Calculations on Sn substituting for Nb (site 5 of 5) in TaNb5Co7 (space group R3m) (20% Sn) with r2SCAN+rVV10 (remark: doubtful: the cells may be in different spin or electronic states, so their differences needn't come from the stated change) yield a mean density of states in a window of roughly ±0.4 eV centred on E$_{F}$ of 0.923 states/eV per atom and a total magnetization of the cell of 10.94 Bohr magnetons.

With HSE06+D3(BJ), we obtain for a 2D form of vanadia (V$_{2}$O$_{5}$) (space group P2$_{1}$/c) (2 layers) an electron band mass of 0.96 m0.